Calculated properties

We ran r2SCAN with HSE06 band edges on a boron dopant on a lanthanum site (BLa) in hexagonal La2O3 in P-3m1, No. 164 (chemical potentials referenced to the elemental phases) (remark: not checked against measurements) and found that its formation energy (EF = Eg/2) is 4.07 eV and its lowest-formation-energy charge state at midgap is 0.00 e.

We ran r2SCAN with HSE06 band edges on a fluorine dopant on a sulfur site (FS) in zinc-blende ZnS (chemical potentials referenced to the elemental phases) (remark: not checked against measurements) and found that its formation energy (EF = Eg/2) is -0.90 eV and its lowest-formation-energy charge state at midgap is 1 e.

When a beryllium dopant on a lanthanum site (BeLa) in rhombohedral LaAlO3 (chemical potentials referenced to the elemental phases) is calculated with r2SCAN with HSE06 band edges (remark: not checked against measurements), the formation energy (EF = Eg/2) is 5.44 eV and the lowest-formation-energy charge state at midgap is -1 e.

When a scandium dopant on a titanium site (ScTi) in tetragonal BaTiO3 (chemical potentials referenced to the elemental phases) is calculated with HSE06 (remark: the perfect host is probably unstable at 0 K; a hybrid suits this metal reservoir poorly; not checked against measurements), the formation energy (EF = Eg/2) is 0.21 eV, the lowest-formation-energy charge state at midgap is -1 e and the formation energy E_f of the defect with charge -1 for a Fermi level at the top of the valence band is 1.88 eV.

We ran rev-vdW-DF2 with HSE06 band edges on a rhenium dopant on a dysprosium site (ReDy) in bixbyite Dy2O3 (site 8a, first shell 6 × O at 2.28 Å on average, μi = μi(elemental)) (remark: the guest's 4f shell is frozen; not checked against measurements) and found that its formation energy (EF = Eg/2) is 6.67 eV and its lowest-formation-energy charge state at midgap is 1 e.

When interstitial C in InAlP2 in P-4m2 (with the pure elements as reservoirs) is calculated with HSE06 (remark: a lower state may be missing; not checked against measurements), the formation energy (EF = Eg/2) is 4.45 eV, the lowest-formation-energy charge state at midgap is 1 e, the formation energy E_f of the defect with charge +2 for a Fermi level at the top of the valence band is 3.20 eV, the formation energy E_f of the defect with charge +1 for a Fermi level at the top of the valence band is 3.32 eV, the formation energy E_f of the defect with charge 0 for a Fermi level at the top of the valence band is 4.47 eV and the formation energy E_f of the defect with charge -1 for a Fermi level at the top of the valence band is 5.88 eV.

We ran rev-vdW-DF2 with HSE06 band edges on a niobium dopant on an antimony site (NbSb) in stibnite Sb2S3 in Pnma, No. 62 (at the 4c position, 5 × S at ⟨d⟩ = 2.70 Å, Δμ = 0 for every species exchanged, relative to its elemental phase) (remark: not checked against measurements) and found that its formation energy (EF = Eg/2) is -1.21 eV and its lowest-formation-energy charge state at midgap is 2 e.

When a manganese dopant on a bismuth site (MnBi) in BiSbTe3 in P2/m, No. 10 (atomically ordered alloy, each species in equilibrium with its pure elemental phase) is calculated with r2SCAN+rVV10 with HSE06 band edges (remark: an unsure finite-size correction; not checked against measurements), the formation energy (EF = Eg/2) is -0.56 eV and the lowest-formation-energy charge state at midgap is -1 e.